| Compound | Space group | System | measured | Functional | Remark | Result |
|---|---|---|---|---|---|---|
| PtCaSi | Pnma | - | - | HSE12 | - | calculated E_g 0.00 eV |
| Rh4Ir | R-3m | Rh-site Pd (Pd_Rh) (next to 3 Ir and 9 Rh), site fraction 1/28 | - | GGA-PBEsol | - | substitution energy E_sub 0.34 eV |
| potassium calcium trichloride (KCaCl3) | Cmcm | Ca-site Bi (Bi_Ca), site fraction 1/6 | - | SOGGA11 | - | net μ_spin per cell 0.999 Bohr magnetons; maximum spin magnetic moment on a single atom 0.405 Bohr magnetons |
| Sn2Zn2Rb3Cs | Pm | Zn-site Li (Li_Zn), site fraction 1/8 | - | MACE-MPA-0 (machine-learned potential) | - | substitution energy E_sub -0.03 eV |
| TaHf2S3Se3 | - | Ta-site vanadium in a sheet, with 14.3% vanadium | - | GGA-PBEsol | - | density of electronic states g(E) within roughly 0.4 eV on either side of the Fermi level 0.371 states/eV per atom; spin polarization near the Fermi level 8.70 %; net μ_spin per cell 2.05 Bohr magnetons; maximum spin magnetic moment on a single atom 1.630 Bohr magnetons |
| Pb7SnSe3Te5 | P1 | - | - | GGA-PBEsol | - | calculated energy gap between occupied and unoccupied states 0.097 eV |
| Rh2PtIn | I4/mmm | (100) surface, 4.0 Å film | - | GGA-PBEsol | - | γ_surf 1.83 J/m^2 |
| magnesium germanium diarsenide (MgGeAs2) | I-42d | Ge-site Ru (Ru_Ge), site fraction 1/8 | - | LDA | - | calculated largest eigenvalue gap in the neighborhood of the Fermi level 0.307 eV; calculated energy gap between occupied and unoccupied states 0.307 eV |
| D024 Pt3Zr | P63/mmc | - | formation enthalpy = -552 kJ/mol, or -1.43 eV/atom (298 K) | PET-OMAD-S (machine-learned potential) | - | enthalpy of formation -1.07 eV/atom |
| Mo5Nb6Ge | Immm | - | - | GGA-PBEsol | - | wavenumber of the lowest-lying optical phonon at the Brillouin zone centre (negative if imaginary) 110.0 1/cm |
| AlCuAgTi | P4mm | neutral Al-on-Ag antisite defect (Al_Ag), 32-atom host supercell, chemical potentials taken from the elemental phases | - | HSE | doubtful: it includes the strain energy of another functional's geometry | formation enthalpy -1.03 eV |
| In2NbVO8 | Amm2 | - | - | HSE | - | unit-cell parameter a 6.680 Å; lattice parameter b 5.872 Å; lattice parameter c 8.723 Å; crystal density 4.867 g/cc; mean NN distance 1.819 Å; average bond length from V to its 4 closest atoms 1.716 Å |
| Au5SiSb | P4/mmm | neutral Sb self-interstitial (Sb_i), 28-atom host supercell, chemical potentials taken from the elemental phases | - | r2SCAN-L | doubtful: it includes the strain energy of another functional's geometry | formation enthalpy 2.85 eV |
| VYO3 | Pnma | O-site H (H_O) (4-fold site), site fraction 1/24 | - | r²SCAN | - | unit-cell parameter a 5.646 Å; lattice parameter b 7.536 Å; lattice parameter c 5.265 Å; average of the 4 shortest interatomic distances from the doping site 2.152 Å; volume change per atom -0.192 % |
| Al3BN2P2 | P3m1 | neutral O interstitial, 32-atom cell | - | r²SCAN | - | density of electronic states g(E) within roughly 0.4 eV on either side of the Fermi level 0.073 states/eV per atom |
| CaSrBa2 (110) | F-43m | 6.6 Å slab | - | HSE | doubtful: it includes the strain energy of another functional's geometry | γ_surf 0.32 J/m^2 |